Simulation summary

| Formula | Symmetry | measured | Functional | Result |
|---|---|---|---|---|
| F₇KLu₂ | Cmmm | - | PBE | mass density 5.16 g/cm3; E_hull (compound itself excluded from the hull) -7 meV/atom; E_coh per atom 5.55 eV per atom |
| LiO₄RhTi | Pmc2₁ | LiO4RhTi (spinel, Fd-3m): density 4.94 g/cm³ (X-ray) | LDA | mass density 5.33 g/cm3 |
| Co₃Ni₃ReW | P6̄m2 | - | r2SCAN | mass density 13.04 g/cm3; E_hull (compound itself excluded from the hull) 132 meV/atom; E_coh per atom 5.37 eV per atom; D(EF) 1.01 per eV per atom |
| montroydite (mercuric oxide) | - | density 11.14 g/cm³ (293 K, red form), cohesive energy 401.32 kJ/mol, or 2.0797 eV per atom (enthalpy of atomisation at 298.15 K) | r²SCAN+rVV10 | mass density 11.22 g/cm3; E_coh per atom 2.24 eV per atom |